We ran r²SCAN on a vanadium-on-Ti substitution in tetragonal BaTiO3 (remark: the perfect host is probably unstable at 0 K) and found that its shortest V–O separation, defect charge -2 is 2.05 Å and its off-center displacement of V (charge state -2) is 0.12 Å.